LAK on r2SCAN geometries gives an O atom (bonded to 3 In and 1 Zn at 1.98 to 2.27 Å) in amorphous mixed oxide of indium, gallium and zinc in the atomic proportions 5:1:6 (quenched, defect-free, sample ID 1) (remark: such values missed their lab check; a learned potential made the glass) a C_Q(¹⁷O) of 2.72 MHz.
HSE06 on r2SCAN geometries predicts that an O atom (bonded to 1 In, 1 Ga and 2 Zn; 3.73 Å from the defect) at interstitial H (charge -1; as a hydroxyl; nearest metals Zn at 2.2 Å, Zn at 2.3 Å, Ga at 2.4 Å, In at 2.7 Å and In at 3.0 Å) in amorphous InGaZnO4 (remark: such values missed their lab check; a learned potential made the glass; it may ionize in a larger cell; metals trap two of the electrons, and in HSE06 such forms are almost never as stable as charge +1; includes a lasting rearrangement of the glass) has a C_Q(¹⁷O) of 2.88 MHz.
HSE06 on r2SCAN geometries predicts that an O atom (bonded to 1 In and 2 Zn; 3.43 Å from the defect) at an O vacancy (charge +2; the missing O was bonded to 2 Ga and 1 Zn; nearest metals Ga at 2.1 Å, Zn at 2.4 Å, Zn at 3.1 Å, Ga at 3.2 Å and Zn at 3.5 Å) in amorphous mixed oxide of indium, gallium and zinc in the atomic proportions 1:1:2 (remark: such values missed their lab check; a learned potential made the glass) has a C_Q(¹⁷O) of 4.37 MHz.
r2SCAN with semicore states predicts that an O atom (bonded to 1 In and 2 Zn at 1.86 to 2.13 Å) in amorphous In-Ga-Zn oxide (In:Ga:Zn = 2:1:2) (defect-free, quenched sample 4) (remark: such values missed their lab check; a learned potential made the glass) has a C_Q(¹⁷O) of -3.36 MHz.
DFT (r2SCAN) predicts that an O atom (bonded to 1 In and 3 Zn; 3.11 Å from the defect) at an O vacancy holding one H (charge -1; as H on metal; the missing O was bonded to 4 Zn; nearest metals Zn at 1.9 Å, Zn at 2.1 Å, Zn at 2.1 Å, Zn at 2.8 Å and Zn at 3.0 Å) in amorphous mixed oxide of indium, gallium and zinc in the atomic proportions 1:1:4 (remark: such values missed their lab check; a learned potential made the glass; it may ionize in a larger cell; metals trap two of the electrons, and in HSE06 such forms are almost never as stable as charge +1; the sign means little, as η is near 1) has a C_Q(¹⁷O) of 1.89 MHz and an asymmetry parameter of the nuclear quadrupole interaction of 0.94.
DFT (r2SCAN) predicts that an O atom (bonded to 1 In, 1 Ga and 1 Zn; 3.24 Å from the defect) at an O vacancy (charge +2; the missing O was bonded to 1 In and 2 Ga; nearest metals Ga at 2.3 Å, In at 2.5 Å, Ga at 2.6 Å, In at 3.1 Å and In at 3.6 Å) in amorphous mixed oxide of indium, gallium and zinc in the atomic proportions 2:1:1 (remark: such values missed their lab check; a learned potential made the glass) has a C_Q(¹⁷O) of 4.74 MHz and an asymmetry parameter of the nuclear quadrupole interaction of 0.69.
LAK on r2SCAN geometries predicts that an O atom (bonded to 1 In and 3 Zn; 3.71 Å from the defect) at interstitial H (charge -1; as a hydroxyl; nearest metals Zn at 2.3 Å, Zn at 2.4 Å, Zn at 2.5 Å, In at 2.8 Å and Zn at 3.0 Å) in amorphous In-Zn oxide (In:Zn = 1:2) (remark: such values missed their lab check; a learned potential made the glass; metals trap two of the electrons, and in HSE06 such forms are almost never as stable as charge +1) has a C_Q(¹⁷O) of 2.30 MHz.
DFT (r2SCAN) predicts that an O atom (bonded to 4 In; 2.76 Å from the defect) at an O vacancy (charge +2; the missing O was bonded to 3 In; nearest metals In at 2.2 Å, In at 2.3 Å, In at 2.3 Å, In at 3.6 Å and In at 3.6 Å) in amorphous In-Ga oxide (In:Ga = 3:1) (remark: such values missed their lab check; a learned potential made the glass) has a C_Q(¹⁷O) of 3.71 MHz and an asymmetry parameter of the nuclear quadrupole interaction of 0.60.
HSE06 on r2SCAN geometries gives an O atom (bonded to 1 In and 2 Ga; 2.80 Å from the defect) at an O vacancy (charge +2; the missing O was bonded to 1 In, 1 Ga and 1 Zn; nearest metals Zn at 2.4 Å, In at 2.9 Å, Ga at 3.2 Å, Ga at 3.3 Å and Ga at 3.4 Å) in amorphous mixed oxide of indium, gallium and zinc in the atomic proportions 1:3:2 (remark: such values missed their lab check; a learned potential made the glass) a C_Q(¹⁷O) of 5.86 MHz.
HSE06 on r2SCAN geometries predicts that an O atom (bonded to 2 In and 2 Ga; 2.80 Å from the defect) at interstitial H (charge -1; as H on metal; nearest metals Ga at 1.6 Å, Ga at 2.0 Å, Ga at 2.8 Å, In at 3.2 Å and In at 3.2 Å) in amorphous In-Ga mixed oxide with a molar In-to-Ga ratio of 1:1 (remark: such values missed their lab check; a learned potential made the glass; usually not the lowest form at this charge) has a C_Q(¹⁷O) of 3.30 MHz.
HSE06 on r2SCAN geometries gives an O atom (bonded to 2 Ga and 2 Zn at 1.84 to 2.17 Å) in amorphous mixed oxide of indium, gallium and zinc in the atomic proportions 4:2:3 (quenched, defect-free, sample ID 1) (remark: such values missed their lab check; a learned potential made the glass) a C_Q(¹⁷O) of -2.69 MHz.
DFT (r2SCAN) predicts that an O atom (bonded to 4 Ga; 3.88 Å from the defect) at an O vacancy holding one H (charge +1; as H on metal; the missing O was bonded to 3 Ga; nearest metals Ga at 1.9 Å, Ga at 2.1 Å, Ga at 2.3 Å, In at 3.0 Å and Ga at 3.4 Å) in amorphous In-Ga mixed oxide with a molar In-to-Ga ratio of 1:5 (remark: such values missed their lab check; a learned potential made the glass; the sign means little, as η is near 1) has a C_Q(¹⁷O) of 2.26 MHz and an asymmetry parameter of the nuclear quadrupole interaction of 0.95.